Calculated properties

formula	symmetry	case	theory	electron affinity [eV]
WMoTe4	Pmma	sheet, 3-layer-thick film	LDA	4.11